First-principles data

* cubic Ir in Fm-3m, tungsten atoms randomly occupying iridium lattice sites, concentration of 5.8 per 100 host sites: PBEsol typical distance from W to the nearest W 3.49 Å, typical distance from W to the nearest Ir 2.66 Å, typical distance from Ir to the nearest Ir 2.69 Å